{"formula": "Na2CaTi3W3FeCo5As9", "sg": "Cm", "xc": "HSE06", "theoretical band-gap energy [eV]": 0.96}
{"formula": "Ti3Nb2C3N2", "sg": "R-3m, No. 166", "case": "spin-orbit: if heavy", "xc": "anisotropic Eliashberg theory in r2SCAN", "superconducting transition temperature from anisotropic Eliashberg theory in r2SCAN, including any correction for spin-orbit coupling [K]": 10.1}
{"formula": "In8(BH4)I7", "sg": "F-43m, No. 216", "xc": "r2SCAN+rVV10", "magnetic moment [μB/atom]": 0.00}
{"formula": "rhombohedral LaAlO3", "sg": "R-3c", "case": "temperature: 300", "measured": "thermal conductivity 0.32 W/(cm K) (single crystal, substrate at superconducting YBCO bolometer operating temperature)", "xc": "Boltzmann equation in the hybrid HSE06", "orientationally averaged κ_ph at room temperature from the BTE with HSE06 force constants [W/(m K)]": 8.88, "lowest directional lattice thermal conductivity at room temperature from the Boltzmann transport equation with HSE06 [W/(m K)]": 8.15, "lattice thermal conductivity anisotropy ratio κ_max/κ_min at room temperature (BTE, HSE06)": 1.27, "average phonon linewidth-to-frequency ratio at room temperature from the Boltzmann transport equation with HSE06 [%]": 2.18, "off-diagonal fraction κ_OD/κ_L at room temperature from phonon Boltzmann transport at the HSE06 level [%]": 8.08}
{"formula": "Cu6HfO8", "sg": "Fm-3m, No. 225", "case": "temperature: 300, grain: 50", "xc": "Boltzmann equation in PET-OMat, on a structure that the potential relaxed and DFT didn't", "off-diagonal share of the lattice thermal conductivity at room temperature in an MLIP-based BTE calculation [%]": 3.61, "proportion of heat-carrying phonon scattering due to 4-phonon interactions at room temperature (Peierls-Boltzmann equation, machine-learning force field) [%]": 5.9, "phonon mean free path at 50% cumulative lattice thermal conductivity at room temperature (BTE, machine-learning potential) [nm]": 61.2, "κ_L along a at room temperature (MLIP, BTE) [W/(m K)]": 8.40, "lattice thermal conductivity κ_b at room temperature from BTE calculations with an ML potential [W/(m K)]": 8.40, "c-axis lattice thermal conductivity at room temperature from the Boltzmann transport equation with a machine-learned potential [W/(m K)]": 8.40}
{"formula": "Ta4C3SCl", "sg": "R3m, No. 160", "xc": "PBEsol", "elastic shear modulus [GPa]": 58, "modulus of elasticity [GPa]": 142}
{"formula": "sodium orthostannate(1 1 0) surface", "sg": "P-1, No. 2", "xc": "r²SCAN", "specific surface energy [J m-2]": 0.59}
{"formula": "Bi3Ir8Sb5Se6S2", "sg": "P1, No. 1", "xc": "r2SCAN with the gap of HSE06, with independent particles", "thin-film extinction coefficient (k) at λ = 365 nm": 2.38, "365 nm refractive index (RI) of the film": 4.07}